- m-phase ZrO2 (P21/c) with a titanium content of 6.25% of all cations, coherent with the (111) plane of the polar phase at 0% biaxial strain, in its own most stable orientation, one SQS supercell (Zr30Ti2O64): r2SCAN+rVV10 (remark: the monoclinic phase is strongly distorted) average Bader charge per Ti atom 2.36 e, average Bader charge per Zr atom 2.69 e, average Bader charge per O atom -1.33 e
- tetragonal Al3Ti [I4/mmm]: DFT (r2SCAN) mean net Bader charge per Ti atom 0.90 e, mean net Bader charge per Al atom -0.30 e
- hexagonal Ti5Si3 [P6_3/mcm]: DFT (r2SCAN) mean net Bader charge per Ti atom 1.12 e, mean net Bader charge per Si atom -1.87 e
- Pbcn-phase Hf0.5Zr0.5O2 with Ti substituting 12.5% of the cations, unstressed, disorder represented by a single Hf14Zr14Ti4O64 quasirandom cell: r2SCAN+rVV10 average Bader charge per Ti atom 2.38 e, average Bader charge per Hf atom 2.73 e, average Bader charge per Zr atom 2.70 e, average Bader charge per O atom -1.34 e
- polar o-Hf0.5Zr0.5O2 with 6.25% of the cations replaced by Ti, coherent with the (001) plane of the polar phase at -3% biaxial strain, in its own most stable orientation, one SQS supercell (Hf15Zr15Ti2O64): r2SCAN+rVV10 average Bader charge per Ti atom 2.35 e, average Bader charge per Hf atom 2.73 e, average Bader charge per Zr atom 2.69 e, average Bader charge per O atom -1.34 e
- polar orthorhombic (Pca21) HfO2 with Ti on 6.25% of the cation sites, (111) film at -2% biaxial strain, one quasi-random Hf30Ti2O64 cell: r2SCAN+rVV10 average Bader charge per Ti atom 2.36 e, average Bader charge per Hf atom 2.72 e, average Bader charge per O atom -1.35 e
- polar o-ZrO2 with 3.12% of the cations replaced by Ti, unstressed, disorder represented by a single Zr31TiO64 quasirandom cell: r2SCAN+rVV10 average Bader charge per Ti atom 2.36 e, average Bader charge per Zr atom 2.69 e, average Bader charge per O atom -1.34 e
- random bcc W0.833Ti0.167 alloy: DFT (r2SCAN) average net Bader charge of Ti 1.20 e, average net Bader charge of W -0.24 e